Computed values

DFT-PBEsol predicts that Ta replacing Al (Ta_Al) in B2 NiAl [Pm-3m, cubic] (remark: not checked against measurements) has a change in defect formation energy at -1.5% volumetric strain under hydrostatic deformation of 108 meV, a change in defect formation energy at +1.5% volumetric strain under hydrostatic deformation of -101 meV, a formation energy relative to the unstrained crystal at -2% biaxial strain in the (001) plane of 112 meV, a formation energy relative to the unstrained crystal at +2% biaxial strain in the (001) plane of -77 meV, a formation energy relative to the unstrained crystal at -1% strain under [100] uniaxial stress of 16 meV and a formation energy relative to the unstrained crystal at +1% strain under [100] uniaxial stress of -13 meV.
DFT-PBEsol predicts that yttrium-doped wurtzite Ga0.75Sc0.25N (16.7% of cation sites) (zero external stress, random alloy modelled by one Ga28Sc12Y8N48 SQS) (remark: not checked against measurements) has a cell length a of 3.391 Å and a unit-cell parameter c of 5.188 Å.
ωB97M-V//ωB97X-D3(BJ) gives a ligand-exchange intermediate for MoF6(g) + AlH3(g) → MoHF5(g) + AlH2F(g) (spin multiplicity 1, containing both the breaking and the forming bonds) (remark: not checked against measurements) an enthalpy change from the free reactants at 298 K of -105.5 kJ mol⁻¹.
B2GP-PLYP-D3(BJ)//ωB97X-D3(BJ) predicts that the gas-phase dissociative ionization e⁻ + benzotriazole → C6H4N3⁺ (SMILES c1ccc2c(c1)[N]N=N2) + H + 2 e⁻ (remark: this method's mean absolute error is over its lab check's limit; a ground state's spin is unsure) has a thermochemical threshold at 0 K of 13.48 eV.